Computed values

OsGa₂ in Fddd, orthorhombic; PET-OMAD-S (machine-learned potential); shear modulus (Hill average): 81.72 GPa; Young's modulus (Hill average): 213.2 GPa; Poisson's ratio (Hill average): 0.304; longitudinal speed of sound in a polycrystal: 4.724 km/s; transverse speed of sound in a polycrystal: 2.506 km/s; elastic Debye temperature: 345.8 K
BAl₃P₃As in P3m1, trigonal; MACE-MPA-0 (machine-learned potential); shear modulus (Hill average): 33.03 GPa; Young's modulus (Hill average): 88.01 GPa; elastic constant C11: 128.3 GPa; elastic constant C12: 73.18 GPa; elastic constant C13: 54.20 GPa; elastic constant C33: 168.9 GPa